Computed values

We ran r²SCAN with HSE06 band edges on Cu vacancy in AgCuHgSiSe4 (I-4) and found that its transition level above valence band (0/-1) is 0.04 eV and its transition level below conduction band (0/-1) is 0.81 eV.

When substitutional niobium on the hafnium site (Nb(Hf)) in Ba₄Hf₃O₁₀ (I4/mmm, no. 139) (site 2a at 0 0 0) is calculated with DD-RSH-CAM, the transition level above valence band (+1/0) is 4.48 eV, the transition level below conduction band (+1/0) is 1.96 eV, the transition level above valence band (0/-1) is 5.12 eV and the transition level below conduction band (0/-1) is 1.32 eV.

When interstitial S in In2Se2S (C2/m) is calculated with r²SCAN+rVV10 with HSE06 band edges (remark: further charges may be stable; The perfect crystal gains by a distortion that a defect or a carrier set off in another calculation, so it is probably unstable at 0 K, and these numbers are for the undistorted form), the transition level above valence band (+2/0) is 0.38 eV and the transition level below conduction band (+2/0) is 1.61 eV.

We ran HSE on substitutional niobium on the zirconium site (Nb(Zr)) in MgZrN₂ (R3̄m, no. 166) and found that its transition level above valence band (+1/0) is 2.04 eV and its transition level below conduction band (+1/0) is 0.00 eV.

We ran r²SCAN+rVV10 with HSE06 band edges on substitutional phosphorus on the sulfur site (P(S)) in cinnabar (HgS) and found that its transition level above valence band (+3/+2) is 0.35 eV, its transition level below conduction band (+3/+2) is 1.86 eV, its transition level above valence band (+2/+1) is 0.47 eV, its transition level below conduction band (+2/+1) is 1.74 eV, its transition level above valence band (+1/0) is 0.75 eV and its transition level below conduction band (+1/0) is 1.46 eV.

We ran HSE on F on O's site in wadsleyite (Mg2SiO4) (Imma) (site 4e at 0 0.25 0.78) and found that its transition level above valence band (+1/0) is 6.54 eV and its transition level below conduction band (+1/0) is 0.10 eV.

When substitutional vanadium on the tin site in Er₃CuSnS₇ (P6₃, no. 173) is calculated with r²SCAN with HSE06 band edges (remark: 4f levels left out), the transition level above valence band (+1/0) is 0.87 eV, the transition level below conduction band (+1/0) is 1.62 eV, the transition level above valence band (0/-1) is 1.23 eV, the transition level below conduction band (0/-1) is 1.26 eV, the transition level above valence band (-1/-3) is 2.26 eV and the transition level below conduction band (-1/-3) is 0.22 eV.

We ran r²SCAN with HSE06 band edges on antisite molybdenum on the magnesium sublattice (Mo(Mg)) in MgMoO₄·H₂O (P1̄, no. 2) and found that its transition level above valence band (+3/+2) is 1.55 eV, its transition level below conduction band (+3/+2) is 4.14 eV, its transition level above valence band (+2/+1) is 2.53 eV, its transition level below conduction band (+2/+1) is 3.16 eV, its transition level above valence band (+1/0) is 4.60 eV and its transition level below conduction band (+1/0) is 1.09 eV.

When substitutional lithium on the titanium site (Li(Ti)) in anatase (TiO₂) is calculated with r²SCAN with HSE06 band edges, the transition level above valence band (+2/0) is 0.82 eV and the transition level below conduction band (+2/0) is 2.82 eV.

We ran r²SCAN with HSE06 band edges on substitutional gallium on the germanium site (Ga(Ge)) in GeTa₂O₆ (Cc, no. 9) and found that its transition level above valence band (+1/0) is 1.59 eV, its transition level below conduction band (+1/0) is 1.71 eV, its transition level above valence band (0/-1) is 1.73 eV and its transition level below conduction band (0/-1) is 1.57 eV.

We ran r²SCAN+rVV10 with HSE06 band edges on antisite sulfur on the indium sublattice (S(In)) in ScInS₃ (Cmc2₁, no. 36) and found that its transition level above valence band (0/-1) is 1.13 eV and its transition level below conduction band (0/-1) is 1.54 eV.

When substitutional carbon on the oxygen site (C(O)) in xenotime YPO₄ (I4₁/amd, no. 141) is calculated with HSE (remark: further charges may be stable), the transition level above valence band (-1/-2) is 5.23 eV and the transition level below conduction band (-1/-2) is 2.60 eV.

We ran HSE on substitutional fluorine on the tellurium site (F(Te)) in tetradymite-type Bi₂TeSe₂ and found that its transition level above valence band (+1/-1) is 0.91 eV and its transition level below conduction band (+1/-1) is 0.28 eV.

When a gallium–oxygen divacancy (Vac(Ga)–Vac(O)) in InGaZnO₄ (P2/m, no. 10) (an ordered alloy) is calculated with PBE0, the transition level above valence band (0/-1) is 1.50 eV.

When substitutional fluorine on the selenium site (F(Se)) in HgInAsSe (R3m, no. 160) is calculated with r²SCAN+rVV10 with HSE06 band edges, the transition level above valence band (+1/0) is 0.20 eV and the transition level below conduction band (+1/0) is 0.00 eV.

We ran r²SCAN+rVV10 with HSE06 band edges on substitutional oxygen on the nitrogen site (O(N)) in C₆H₃N₂SBr (P1̄, no. 2) (site 2i at 0.31 0.73 0.94) (remark: further charges may be stable) and found that its transition level above valence band (+1/0) is 1.03 eV and its transition level below conduction band (+1/0) is 2.21 eV.

When substitutional beryllium on the indium site (Be(In)) in bixbyite In₂O₃ (site 24d at 0.28 0 0.25) is calculated with HSE, the transition level above valence band (+3/+2) is 0.72 eV, the transition level below conduction band (+3/+2) is 1.87 eV, the transition level above valence band (+2/+1) is 0.78 eV, the transition level below conduction band (+2/+1) is 1.82 eV, the transition level above valence band (+1/-1) is 1.49 eV and the transition level below conduction band (+1/-1) is 1.11 eV.

We ran HSE on Pb on Te's site in PbTeO3 (P41) (remark: further charges may be stable) and found that its transition level above valence band (+2/0) is 0.64 eV, its transition level below conduction band (+2/0) is 3.18 eV, its transition level above valence band (0/-2) is 1.49 eV and its transition level below conduction band (0/-2) is 2.34 eV.

When a bismuth vacancy defect (Vac(Bi)) in Bi₂Pt₂O₇ pyrochlore is calculated with r²SCAN with HSE06 band edges, the transition level above valence band (0/-1) is 0.02 eV, the transition level below conduction band (0/-1) is 2.07 eV, the transition level above valence band (-1/-2) is 0.13 eV, the transition level below conduction band (-1/-2) is 1.96 eV, the transition level above valence band (-2/-3) is 0.19 eV and the transition level below conduction band (-2/-3) is 1.90 eV.

We ran HSE on a tantalum vacancy defect (Vac(Ta)) in ferroelectric LiTaO₃ (R3c, no. 161) and found that its transition level above valence band (+3/+2) is 1.03 eV and its transition level below conduction band (+3/+2) is 4.37 eV.

When the calcium–lanthanum complex (Ca(Hf)–La(Hf)) in monoclinic HfO₂ is calculated with r²SCAN (remark: the host may rearrange around Ca_Hf–La_Hf(-1)), the transition level above valence band (-1/-3) is 0.98 eV.

We ran r²SCAN with HSE06 band edges on hydrogen at an interstitial site (Hᵢ) in Cu₂ZnSiTe₃S (Cm, no. 8) and found that its transition level above valence band (+1/-1) is 0.32 eV and its transition level below conduction band (+1/-1) is 0.79 eV.

When substitutional vanadium on the titanium site in TiSnO₃ (P2₁/m, no. 11) is calculated with r²SCAN+rVV10 with HSE06 band edges (remark: further charges may be stable), the transition level above valence band (+1/0) is 1.01 eV, the transition level below conduction band (+1/0) is 2.07 eV, the transition level above valence band (0/-1) is 1.92 eV, the transition level below conduction band (0/-1) is 1.17 eV, the transition level above valence band (-1/-3) is 2.62 eV and the transition level below conduction band (-1/-3) is 0.47 eV.

We ran HSE on Mn on Zn's site in Zn4V2O9 (P21) (site 2a at 0.28 0.7 0.39) and found that its transition level above valence band (+3/+2) is 0.29 eV, its transition level below conduction band (+3/+2) is 3.70 eV, its transition level above valence band (+2/+1) is 0.64 eV, its transition level below conduction band (+2/+1) is 3.35 eV, its transition level above valence band (+1/0) is 1.77 eV and its transition level below conduction band (+1/0) is 2.22 eV.